Task: estimate the PBEsol result for In3GaAlP5 [Imm2] (sheared by +3.6% between the [100] and [010] axes).
Answer: harmonic mean of the directional hole effective masses 0.184 m₀, energy relative to the unstrained structure 2.393 meV/atom and shear component of the stress tensor 0.915 GPa

Q: What does AM05 give for Ba3SrTa2O9 [P-3m1] (+1% biaxial strain in the (11-20) plane)?
A: The harmonic mean of the directional hole effective masses is 1.775 m₀, the energy relative to the unstrained structure is 1.749 meV/atom and the average in-plane stress (σ$_{xx}$ + σ$_{yy}$)/2 (tensile > 0) is 1.728 GPa.

Task: estimate the PBEsol result for trigonal ordered Cd$_{0.875}$Zn$_{0.125}$Se [#156] (applied [11$\bar{2}$0]–[0001] shear of +2.4%).
Answer: harmonic mean of the directional hole effective masses 0.171 m₀, energy relative to the unstrained structure 0.663 meV/atom and shear component of the stress tensor 0.319 GPa

Q: What does PBEsol give for orthorhombic Cu$_{2}$NaBr$_{3}$ [#63]?
A: The harmonic mean of the directional hole effective masses is 1.792 m₀.

Task: estimate the PBE result for rhombohedral ordered Mg$_{0.5}$Cd$_{0.5}$S [#160] ((0001) biaxial strain, ε = +1%).
Answer: harmonic mean of the directional hole effective masses 0.475 m₀, energy relative to the unstrained structure 1.414 meV/atom and average in-plane stress (σ$_{xx}$ + σ$_{yy}$)/2 (tensile > 0) 0.978 GPa

Task: estimate the PBEsol result for ZrTiO4 [Cm] (+1.6% uniaxial strain along [010]) (remark: doubtful).
Answer: harmonic mean of the directional hole effective masses 6.904 m₀

Q: What does PBEsol give for Sr2TiSnO6 [Amm2] (remark: doubtful)?
A: The harmonic mean of the directional hole effective masses is 1.096 m₀.

Task: estimate the r2SCAN result for orthorhombic hafnium(IV) silicate (HfSiO$_{4}$) [#26] (remark: doubtful).
Answer: harmonic mean of the directional hole effective masses 2.232 m₀

When unstrained GaAs (F-43m) is measured, the hole mass is 0.5 m_e (averaged).
Task: estimate the PBEsol+D3(BJ) result for GaAs [F-43m] (on the lattice of GaP).
Answer: harmonic mean of the directional hole effective masses 0.134 m₀

Task: estimate the GLLB-SC result for monoclinic ordered Ge$_{0.3125}$Si$_{0.6875}$ [#6] ((001) biaxial strain, ε = +1%).
Answer: harmonic mean of the directional hole effective masses 0.198 m₀

Q: What does LDA give for trigonal ordered Cd$_{0.75}$Zn$_{0.25}$S [#156] ((0001) biaxial strain, ε = +2.4%)?
A: The harmonic mean of the directional hole effective masses is 0.320 m₀, the energy relative to the unstrained structure is 8.085 meV/atom and the average in-plane stress (σ$_{xx}$ + σ$_{yy}$)/2 (tensile > 0) is 2.502 GPa.

Task: estimate the rSCAN result for wurtzite magnesium telluride [#186] ((0001) biaxial strain, ε = -1.5%).
Answer: harmonic mean of the directional hole effective masses 0.530 m₀